Simulation summary

Crystal  Space group  System  Functional  Remark  Result
ScH2  Fm-3m  on the lattice of TiH2  DFT-PBEsol  -  density of electronic states g(E) within roughly 0.2 eV on either side of the Fermi level 0.189 states/eV per atom; average Fermi velocity 6.535 10⁵ m/s; direction-averaged Drude plasma frequency 5.573 eV; directionally averaged resistivity–mean free path product 10.54 10⁻¹⁶ Ω m²
W3Cu  Pm-3m  -  DFT (LDA)  -  density of electronic states g(E) within roughly 0.2 eV on either side of the Fermi level 0.521 states/eV per atom; average Fermi velocity 6.508 10⁵ m/s
TaNb<sub>2</sub>N<sub>3</sub>  #187  -  DFT (LDA)  -  density of electronic states g(E) within roughly 0.2 eV on either side of the Fermi level 0.099 states/eV per atom
rock-salt ScS  Fm-3m  -  DFT-PBEsol  -  density of electronic states g(E) within roughly 0.2 eV on either side of the Fermi level 0.504 states/eV per atom; average Fermi velocity 7.555 10⁵ m/s; direction-averaged Drude plasma frequency 6.806 eV; directionally averaged resistivity–mean free path product 8.445 10⁻¹⁶ Ω m²
NaGe<sub>3</sub>  #221  -  WC  doubtful  density of electronic states g(E) within roughly 0.2 eV on either side of the Fermi level 0.378 states/eV per atom; average Fermi velocity 7.305 10⁵ m/s
L12 TiPd3  Pm-3m  +1.6% uniaxial strain along [001], other dimensions held  DFT (r2SCAN)  doubtful  density of electronic states g(E) within roughly 0.2 eV on either side of the Fermi level 0.334 states/eV per atom
MoTiN<sub>2</sub>  #160  -  DFT-PBE  -  density of electronic states g(E) within roughly 0.2 eV on either side of the Fermi level 0.561 states/eV per atom; average Fermi velocity 3.169 10⁵ m/s
AuPdIn  F-43m  -  DFT (r2SCAN)  -  density of electronic states g(E) within roughly 0.2 eV on either side of the Fermi level 0.409 states/eV per atom; average Fermi velocity 10.18 10⁵ m/s; direction-averaged Drude plasma frequency 7.647 eV; directionally averaged resistivity–mean free path product 8.890 10⁻¹⁶ Ω m²
Nb<sub>2</sub>CAs MAX phase  -  -  BLYP  -  density of electronic states g(E) within roughly 0.2 eV on either side of the Fermi level 0.381 states/eV per atom
BaGe  Cmcm  -  DFT (LDA)  -  density of electronic states g(E) within roughly 0.2 eV on either side of the Fermi level 0.327 states/eV per atom; average Fermi velocity 3.836 10⁵ m/s
rock-salt YS  -  at a pressure of 0.5 GPa  LDA (VWN)  -  density of electronic states g(E) within roughly 0.2 eV on either side of the Fermi level 0.436 states/eV per atom; average Fermi velocity 9.061 10⁵ m/s
B2 ScCu  #221  -  DFT (r2SCAN)  -  density of electronic states g(E) within roughly 0.2 eV on either side of the Fermi level 0.637 states/eV per atom; average Fermi velocity 5.423 10⁵ m/s; G<sub>Hill</sub> 42.77 GPa; VRH Young's modulus 111.7 GPa; elastic constant C<sub>11</sub> 140.4 GPa; elastic constant C<sub>12</sub> 73.20 GPa
PbAlGeH  #156  -  DFT (LDA)  -  density of electronic states g(E) within roughly 0.2 eV on either side of the Fermi level 0.119 states/eV per atom
Hf<sub>2</sub>ZrC<sub>3</sub>  #164  lattice parameters set to Hf<sub>2</sub>TiC<sub>3</sub> values  DFT-PBEsol  -  density of electronic states g(E) within roughly 0.2 eV on either side of the Fermi level 0.138 states/eV per atom
B11 ZrAg  -  +1.2% uniaxial strain parallel to [110]  rVV10  -  density of electronic states g(E) within roughly 0.2 eV on either side of the Fermi level 0.594 states/eV per atom; average Fermi velocity 4.498 10⁵ m/s; strain energy 1.191 meV atom⁻¹; uniaxial stress σ (positive in tension) 1.492 GPa
NbRuPtTi  #99  -  DFT-PBE  doubtful  density of electronic states g(E) within roughly 0.2 eV on either side of the Fermi level 0.479 states/eV per atom
B2 RuAl  #221  -0.75% isotropic strain within the (111) plane  DFT (r2SCAN)  -  density of electronic states g(E) within roughly 0.2 eV on either side of the Fermi level 0.747 states/eV per atom; average Fermi velocity 5.858 10⁵ m/s; direction-averaged Drude plasma frequency 8.113 eV; ab-plane unscreened plasma frequency 8.148 eV; c-axis unscreened plasma energy 8.043 eV; directionally averaged resistivity–mean free path product 5.518 10⁻¹⁶ Ω m²
hexagonal ReB2  P63/mmc  -0.5% uniaxial strain along [0001]  DFT-PBE  -  density of electronic states g(E) within roughly 0.2 eV on either side of the Fermi level 0.214 states/eV per atom; strain energy 0.698 meV atom⁻¹; uniaxial stress σ (positive in tension) -5.018 GPa
Ag2InGa  P4/mmm  -  DFT (r2SCAN)  -  density of electronic states g(E) within roughly 0.2 eV on either side of the Fermi level 0.313 states/eV per atom; direction-averaged Drude plasma frequency 9.184 eV; ab-plane unscreened plasma frequency 9.376 eV; c-axis unscreened plasma energy 8.787 eV; directionally averaged resistivity–mean free path product 8.264 10⁻¹⁶ Ω m²; resistivity–mean free path product in the basal plane 7.892 10⁻¹⁶ Ω m²
rock-salt TiC  -  -1.2% isotropic strain within the (001) plane  rev-vdW-DF2  -  density of electronic states g(E) within roughly 0.2 eV on either side of the Fermi level 0.148 states/eV per atom; direction-averaged Drude plasma frequency 3.606 eV; ab-plane unscreened plasma frequency 3.611 eV; c-axis unscreened plasma energy 3.597 eV; directionally averaged resistivity–mean free path product 23.14 10⁻¹⁶ Ω m²; resistivity–mean free path product in the basal plane 23.26 10⁻¹⁶ Ω m²
hcp Sc  #194  -  DFT-PBE  -  density of electronic states g(E) within roughly 0.2 eV on either side of the Fermi level 2.019 states/eV per atom; average Fermi velocity 2.277 10⁵ m/s
MgSnP  #129  -  RPBE  -  density of electronic states g(E) within roughly 0.2 eV on either side of the Fermi level 0.184 states/eV per atom
LiTiO2  P-3m1  -  LDA+U  -  density of electronic states g(E) within roughly 0.2 eV on either side of the Fermi level 0.335 states/eV per atom; average Fermi velocity 4.508 10⁵ m/s
YCdPb  F-43m  -  DFT-PBEsol  -  density of electronic states g(E) within roughly 0.2 eV on either side of the Fermi level 0.641 states/eV per atom; average Fermi velocity 5.243 10⁵ m/s; G<sub>Hill</sub> 6.97 GPa; VRH Young's modulus 20.00 GPa; elastic constant C<sub>11</sub> 59.29 GPa; elastic constant C<sub>12</sub> 47.45 GPa